Calculated properties

bare TiN(100) slab, reaction [C2H6N]* + RuCp2 → C5H5* + [C2H6N]Ru(C5H5) (RuCp2 = bis(cyclopentadienyl)ruthenium) at a full inhibitor layer of bis(dimethylamino)dimethylsilane (bound by SiMe2(NMe2)2 → SiC4H12N* + C2H6N*; 1.1 per nm²), cell footprint 1.78 nm², gas pressure set to 10 Pa; transition-state theory on rev-vdW-DF2//r2SCAN+rVV10 (remark: not checked against measurements; a structure isn't fully relaxed; an upper limit; from a constrained structure, not a true saddle; its electronic state is in doubt; with estimated vibrations); log10 of the rate constant of the reaction from the adsorbed state in s⁻¹ (250 °C) -21.2
gas-phase reaction B(allyl)Me2 → BMe2 + allyl; PBE0-D3(BJ) (remark: not checked against measurements); bond dissociation enthalpy at 298 K 348.2 kJ/mol; reaction entropy at 298 K and 1 bar 170 J/(mol K)
OH-terminated amorphous SiO2 (4.1 OH nm⁻²), (1,3-cyclohexadiene)(p-cymene)ruthenium adsorbed on a full inhibitor layer of acetic acid (bound by AcOH + OH* → C2H3O2* + H2O; 3.4 per nm²), 1.45 nm² supercell; r2SCAN+rVV10 (remark: not checked against measurements; one patch of a glass that a learned potential made; the slab has a lower form); molecular adsorption energy (negative if bound) -0.87 eV
low-density a-InGaZnO4 model with ρ = 4.75 g·cm⁻³, Zn atom (neighbours O at 1.85, 1.95 and 2.01 Å; nearest metal In at 2.99 Å; 2.25 Å from the defect) at an O vacancy holding one H (charge 0; as H on metal; the missing O was bonded to 1 In, 1 Ga and 1 Zn; nearest metals In at 1.7 Å, Zn at 2.2 Å, Zn at 3.2 Å, In at 3.4 Å and Ga at 3.4 Å); HSE06 on r2SCAN geometries (remark: not checked against measurements; a learned potential made the glass; the isotropic part lacks core polarization; this form is never the stable one in HSE06); isotropic ⁶⁷Zn hyperfine coupling 9.4 MHz; principal ⁶⁷Zn hyperfine value (smallest in size) 7.7 MHz; principal ⁶⁷Zn hyperfine value (middle in size) 8.6 MHz; principal ⁶⁷Zn hyperfine value (largest in size) 11.8 MHz